First-principles data

- NiCu in #187, on the lattice of PdCu: vdW-DF2 ω$_p$ ∥ c 3.737 eV, orientation-averaged ρλ product 9.520 10⁻¹⁶ Ω m², basal-plane ρλ 8.115 10⁻¹⁶ Ω m², product of resistivity and electron mean free path along the c direction 14.56 10⁻¹⁶ Ω m²